Crystal; System; Functional; Remark; Result
CoCp(CO)2 adsorbed on 4H-SiC(0001), with one H on each top Si atom; coverage 1.02 per nm², intact; ωB97M-V//r2SCAN+rVV10; not checked against measurements; adsorbate binding energy Eb (more negative = stronger binding) -0.49 eV
SiH3Cl adsorbed on Si-terminated IrSi(011) (axes b < a < c) precovered with 5.1 F per nm²; 1.57 nm² cell; optB88-vdW//rev-vdW-DF2; "the same calculation in rev-vdW-DF2 missed its lab check on clean surfaces; it may split as it lands"; adsorption energy ΔE_ads (exothermic negative) -0.68 eV
N2H4 adsorbed on Rh(111) precovered with 1.9 (Cp) per nm²; 1.57 nm² cell; optB88-vdW//rev-vdW-DF2; the same calculation in rev-vdW-DF2 missed its lab check on clean surfaces; adsorption energy ΔE_ads (exothermic negative) -1.23 eV
EtOH adsorbed on bare rutile GeO2(110); coverage 0.93 per nm², intact; ωB97M-V//r2SCAN+rVV10; depends on the slab's thickness; adsorbate binding energy Eb (more negative = stronger binding) -1.89 eV
CH3OH on the (111) surface of iridium precovered with 3.9 CO species per nm²; supercell area of 1.03 nm²; optB88-vdW//rev-vdW-DF2; the same calculation in rev-vdW-DF2 missed its lab check on clean surfaces; "adsorption energy ΔE_ads (exothermic negative) -0.62 eV; change in adsorption energy relative to the clean surface (positive = weaker binding) 0.11 eV"
Ta(NMe2)5 adsorbed on bare Pd(111); coverage 0.95 per nm², intact; r2SCAN+rVV10; "this method missed its lab check; partly dissociated, with a bond stretched by over 18%"; adsorbate binding energy Eb (more negative = stronger binding) -2.01 eV
CH3OH/Ti5Si3(0001) with mixed Si/Ti termination; -; rev-vdW-DF2; "this method missed its lab check; the program warned about an electronic state"; "adsorption energy ΔE_ads (exothermic negative) -1.08 eV; formation energy (gas-phase references: CH4, H2O, H2) 0.09 eV"
AlI3* on Al-terminated Al3Ti(110) precovered with 17.1 Al*/nm²; supercell area of 1.4 nm²; r2SCAN+rVV10//rev-vdW-DF2; "the same calculation in rev-vdW-DF2 missed its lab check on clean surfaces; the surface itself rearranges"; adsorption energy ΔE_ads (exothermic negative) -1.40 eV
Hf(NMe2)4 adsorbed on AlN(10-10), with one NH2 on each top Al and one H on each top N; molecular adsorbate, areal density 1.08 nm⁻²; RPBE-D3//r2SCAN+rVV10; not checked against measurements; adsorbate binding energy Eb (more negative = stronger binding) -1.02 eV
Ru(acac)2(CO)2 adsorbed on Al-terminated RuAl(100) precovered with 11.2 H per nm²; 1.61 nm² cell, acac: acetylacetonate; RPBE//rev-vdW-DF2; the same calculation in rev-vdW-DF2 missed its lab check on clean surfaces; "adsorption energy ΔE_ads (exothermic negative) -2.24 eV; change in adsorption energy relative to the clean surface (positive = weaker binding) -0.04 eV"
SiHMe3 adsorbed on α-cristobalite SiO2(101) with 4.9 F per nm²; coverage 0.61 per nm², intact; rev-vdW-DF2//r2SCAN+rVV10; not checked against measurements; adsorbate binding energy Eb (more negative = stronger binding) -0.35 eV
F adsorbed on the Si-terminated (112) surface of tetragonal WSi2 with 12.1 preadsorbed O atoms per nm²; supercell area of 1.24 nm²; optB88-vdW//rev-vdW-DF2; "the same calculation in rev-vdW-DF2 missed its lab check on clean surfaces; the surface itself rearranges; the layer rearranges into a higher form than its reference, and a lower one may exist; may include a further rebuilding of the surface"; "adsorption energy ΔE_ads (exothermic negative) -5.62 eV; change in adsorption energy relative to the clean surface (positive = weaker binding) 0.02 eV"
atomic N adsorbed on amorphous Si3N4 with 4.3 F and 4.3 NH per nm²; surface coverage 0.86 /nm²; ωB97M-V//r2SCAN+rVV10; "not checked against measurements; one small patch, and a learned potential made the glass; the surface is metastable, as it has a lower form; a bond of the surface opens"; "adsorbate binding energy Eb (more negative = stronger binding) -2.70 eV; E_ads (vs. ½ N2) 2.31 eV"
O2 adsorbed on GaN(0001), with three F for every four top Ga atoms; coverage 0.95 per nm², intact; r2SCAN+rVV10; "not checked against measurements; the slab has an unscreened polarization field"; adsorbate binding energy Eb (more negative = stronger binding) -0.23 eV
MgCp2 adsorbed on hydroxylated bixbyite In2O3(111), with 3.4 bridging OH per nm²; coverage 0.56 per nm², intact; RPBE-D3//r2SCAN+rVV10; "not checked against measurements; partly dissociated, with a bond stretched by over 18%; a bond of the surface opens"; adsorbate binding energy Eb (more negative = stronger binding) -1.14 eV
RuCp2 adsorbed on Ge(100)-(2×1), with one SH and one H on each dimer, and every SH on the same side of the row; molecular adsorbate, areal density 0.78 nm⁻²; ωB97M-V//r2SCAN+rVV10; not checked against measurements; adsorbate binding energy Eb (more negative = stronger binding) -0.79 eV
CF2/a-Ta2O5 with 4.7 surface OH groups per nm²; molecular adsorbate, areal density 0.79 nm⁻²; RPBE-D3//r2SCAN+rVV10; "not checked against measurements; one small patch, and a learned potential made the glass; the surface is metastable, as it has a lower form; at best metastable, as a reacted form is lower in r2SCAN+rVV10; a bond of the surface opens"; adsorbate binding energy Eb (more negative = stronger binding) -0.99 eV
SiH3CH3 adsorbed on Ni-terminated δ-Ni2Si(100) (axes b < a < c) precovered with 5.7 Cl per nm²; 1.05 nm² cell; r2SCAN+rVV10//rev-vdW-DF2; the same calculation in rev-vdW-DF2 missed its lab check on clean surfaces; adsorption energy ΔE_ads (exothermic negative) -1.79 eV
SF6 adsorbed on bare rutile-phase SnO2(110); molecular adsorbate, areal density 0.78 nm⁻²; HSE06-D3//r2SCAN+rVV10; "not checked against measurements; depends on the slab's thickness"; adsorbate binding energy Eb (more negative = stronger binding) -0.45 eV
TaCl5 adsorbed on fluorinated β-Ga2O3(010) with 2.9 terminal and 8.7 bridging F per nm²; molecular adsorbate, areal density 0.73 nm⁻²; rev-vdW-DF2//r2SCAN+rVV10; "not checked against measurements; the surface is metastable, as it has a lower form"; adsorbate binding energy Eb (more negative = stronger binding) -1.69 eV
chlorine adatom on Si-terminated Mo3Si(110) bearing 14.8 preadsorbed Si atoms per square nanometre; supercell area of 1.35 nm²; r2SCAN+rVV10//rev-vdW-DF2; "the same calculation in rev-vdW-DF2 missed its lab check on clean surfaces; the surface itself rearranges; the layer rearranges into a higher form than its reference, and a lower one may exist; the layer has a lower arrangement that the search missed"; "adsorption energy ΔE_ads (exothermic negative) -3.34 eV; change in adsorption energy relative to the clean surface (positive = weaker binding) 0.00 eV"
MoO2F2 on the (110) surface of molybdenum precovered with 10.7 CO species per nm²; supercell area of 1.12 nm²; RPBE//rev-vdW-DF2; the same calculation in rev-vdW-DF2 missed its lab check on clean surfaces; adsorption energy ΔE_ads (exothermic negative) 0.44 eV
W(NtBu)2(NMe2)2 adsorbed on bare Si0.5Ge0.5(100), with buckled dimers (p(2×2)); molecular adsorbate, areal density 0.41 nm⁻²; rev-vdW-DF2//r2SCAN+rVV10; "the same calculation in r2SCAN+rVV10 missed its lab check; partly dissociated, with a bond stretched by over 18%; one random arrangement of the alloy"; adsorbate binding energy Eb (more negative = stronger binding) -2.67 eV
CH3CH(CH3)NCHCH3 adsorbed on the Al-terminated NiAl(100) surface; -; optB88-vdW//rev-vdW-DF2; the same calculation in rev-vdW-DF2 missed its lab check; "adsorption energy ΔE_ads (exothermic negative) -2.54 eV; formation energy (gas-phase references: CH4, NH3, H2) 1.93 eV"